formula & space group & system & method & remark & result & experiment \\
\hline
wurtzite-stannite Ag$_{2}$HgSnSe$_{4}$ & - & - & DFT (r2SCAN) & - & r2SCAN λ$_{ep}$ at a hole doping of 0.1 h⁺/atom 0.52; logarithmic average frequency of the Eliashberg function α²F(ω) from r2SCAN with 0.1 doped holes per atom 4.1 meV; superconducting critical temperature T$_{c}$ at a hole doping of 0.1 per atom (anisotropic theory, r2SCAN) 0.6 K; superconducting critical temperature T$_{c}$ at a hole concentration of 0.1 per atom in r2SCAN 0.5 K & - \\
BaCaZn & P4/nmm & - & r2SCAN+rVV10 & - & heat of formation -0.13 eV per atom & - \\
monoclinic Ti$_{3}$SnO$_{8}$ & P2, No. 3 & - & hybrid DFT (HSE06) & - & ε$_{inf}$ 5.29; lowest zone-center optical phonon frequency 130 cm^-1; highest zone-centre vibrational frequency including the LO shift 849 cm^-1 & - \\
tetragonal Hf$_{2}$SbO$_{2}$ & I4/mmm, No. 139 & - & DFT (r2SCAN) & - & heat of formation -2.42 eV per atom & - \\
tetragonal Sc$_{5}$Pt$_{2}$Sb & I4/mcm, No. 140 & - & DFT (r2SCAN) & - & imaginary part of the interband dielectric function averaged over 800–2500 nm 36.5; spectrally averaged (700–1350 nm) volume-normalised absorption of a small nanosphere in water 6.2 μm² per μm³; spectrally averaged (400–700 nm) volume-normalised absorption of a small nanosphere in water 17.5 μm² per μm³ & - \\
trigonal Fe$_{5}$Sn & P$\bar{3}$m1, No. 164 & - & phonons alone in PBEsol, with the spins held in order, at 300 K & - & electronic mean free path ℓ (300 K, phonon scattering only) 11.8 nm; intrinsic (phonon-limited) resistivity ρ at 300 K 12.25 μΩ-cm & - \\
orthorhombic BaTeS$_{3}$ & Pnma, No. 62 & - & the Bethe-Salpeter equation (on r2SCAN's bands) & - & E$_{b}$^BSE (lowest singlet exciton) 0.383 eV; E(S$_{1}$) − E(T$_{1}$) 147.8 meV; energy spacing from the lowest singlet exciton (S$_{1}$) to the first nondark one 132 meV & - \\
cubic HfCu$_{4}$Ag & F$\bar{4}$3m, No. 216 & - & isotropic Eliashberg theory in r2SCAN & - & superconducting transition temperature from isotropic Eliashberg theory 0.4 K & - \\
rhombohedral TiTa$_{2}$Nb$_{2}$ & R$\bar{3}$m, No. 166 & - & DFT (r2SCAN) & - & heat of formation 0.03 eV per atom & - \\
triclinic Ti$_{3}$Sn$_{2}$O$_{10}$ & P1, No. 1 & - & DFT (r2SCAN) & - & theoretical density 5.39 g/cc; energy above the convex hull of competing phases 35 meV/atom; E$_{coh}$ per atom 5.95 eV per atom & - \\
trigonal LiMnVF$_{6}$ & P321, No. 150 & - & r2SCAN+U & without LO-TO splitting & top zone-centre optical mode 587 cm^-1 & - \\
tetragonal K$_{2}$HgSnSe$_{4}$ & I$\bar{4}$2m, No. 121 & (110) surface & r2SCAN+rVV10 & - & surface energy 0.35 J/m² & - \\
Sc2BiSe & R-3m & - & r2SCAN+rVV10 & - & E$_{p}$,mid/E$_{p}$,max of the three principal plasma energies 1; integrated solar absorptance A$_{sol}$ of an optically flat surface 55 %; T$_{vis}$ (daylight, 10 nm thick film) 35 %; plasmonic quality factor −ε$_{1}$/ε$_{2}$ at 633 nm 0.00; R(633 nm) 38 %; polarization-dependent reflectance difference (633 nm) 10 points & - \\
rhombohedral YInTe$_{2}$ & R$\bar{3}$m, No. 166 & - & Slack's formula on r2SCAN's elastic constants & - & lattice thermal conductivity at 300 K from the Slack model 5.6 W m-1 K-1 & - \\
LaPd6Cu6 & Immm & - & DFT (r2SCAN) & - & magnetic moment 0.00 μ_B/atom & - \\
kesterite Ag₂ZnGeS₄ & - & temperature: 900, bands: hse06, carriers: electrons, doping: 19 & phonons at Γ and the response to a field (r2SCAN) & - & static dielectric constant ε$_{s}$ (AMSET input) 9.2; effective polar-mode energy E$_{po}$ 34 meV & - \\
cubic Co$_{7}$ZnN$_{2}$ & Fm$\bar{3}$m, No. 225 & - & phonons alone in PBEsol, with the spins held in order, at 300 K & - & intrinsic (phonon-limited) resistivity ρ at 300 K 36.68 μΩ-cm; electronic mean free path ℓ (300 K, phonon scattering only) 6.3 nm & - \\
orthorhombic SrPd$_{5}$Ge$_{2}$ & Immm, No. 71 & - & phonons alone in r2SCAN, at 300 K & - & electron mean free path λ (300 K) 8.3 nm; intrinsic (phonon-limited) resistivity ρ at 300 K 22.96 μΩ-cm & - \\
Cu2HgSiTe3Se & Cm & - & r2SCAN+rVV10 & - & heat of formation -0.17 eV per atom & - \\
rhombohedral ZnIn$_{2}$SnO$_{6}$ & R3, No. 146 & - & DFT (r2SCAN) & - & heat of formation -1.77 eV per atom & - \\
layered perovskite Sr$_{2}$Nb$_{2}$O$_{7}$ & Cmc2$_{1}$, No. 36 & - & r2SCANh & - & ε$_{s}$ 46.5 & static permittivity 42 (at 100 kHz) \\
trigonal YRu$_{2}$O$_{6}$ & P$\bar{3}$1m, No. 162 & (10$\bar{1}$2) surface & DFT (r2SCAN) & - & surface energy 1.31 J/m² & - \\
tetragonal Sc$_{2}$GeTe$_{4}$ & I$\bar{4}$2d, No. 122 & - & r2SCAN+rVV10 & - & heat of formation -0.93 eV per atom & - \\
monoclinic La$_{2}$Ga$_{2}$Si$_{3}$ & C2/m, No. 12 & - & DFT (r2SCAN) & - & heat of formation -0.56 eV per atom & - \\
orthorhombic Sc$_{3}$VO$_{6}$ & Ibca, No. 73 & - & r2SCAN+U & - & bulk modulus B 186 GPa & - \\
SnB4O7 & Pmn21 & (210) surface & DFT (r2SCAN) & - & surface energy 0.75 J/m² & - \\
orthorhombic Co$_{5}$Ru$_{3}$ & Cmmm, No. 65 & - & DFT (r2SCAN) & - & magnetic moment 1.56 μ_B/atom & - \\
TaRuSb & F-43m & - & perturbation theory (r2SCAN) & - & high-frequency dielectric constant ε$_{∞}$ used in the AMSET calculation 17.6 & - \\
Mg5CdS6 & C2/m & temperature: 300, mass of: Cd, mass: 24.3 & Boltzmann equation in r2SCAN, with Cd's mass set to 24.3 & - & average lattice thermal conductivity at 300 K (BTE, r2SCAN) with the atomic mass of one element changed 8.47 W m-1 K-1; lattice thermal conductivity along the most conductive direction at 300 K (BTE, r2SCAN, atomic mass of one element changed) 8.81 W m-1 K-1; lowest directional κ$_{L}$ at 300 K (r2SCAN, phonon BTE, mass of one element altered) 8.17 W m-1 K-1; ratio of κ$_{ph}$ along the most conductive direction to that along the least conductive at 300 K with one element assigned a different mass (Boltzmann transport, r²SCAN meta-GGA) 1.08; orientationally averaged lattice thermal conductivity κ$_{l}$ at 300 K with monoisotopic elements and mass substitution on one species (Peierls–Boltzmann equation, r2SCAN) 8.62 W m-1 K-1; mean relative phonon linewidth at 300 K (BTE, r2SCAN, one element's mass changed) 1.86 % & - \\
MgCrFe2B4 & Pmmm & - & DFT (PBEsol) & - & bulk modulus B 191 GPa & - \\
SnTeS & P21/c & - & DFT (r2SCAN) & - & r2SCAN high-frequency relative permittivity 7.59 & - \\
monoclinic Ru$_{2}$O$_{5}$ & C2/c, No. 15 & (20$\bar{1}$) surface & DFT (r2SCAN) & - & surface energy 1.09 J/m² & - \\